First-principles data

Crystal, Case, Method, Remark, Hirshfeld-partitioned spin magnetization on In [Bohr magnetons], Total spin magnetic moment [Bohr magnetons]
one In atom on free-standing graphene with a divacancy whose 4 rim atoms are replaced by N, where it lands, r2SCAN+rVV10, the spin state depends on the k-mesh, 0.31, 1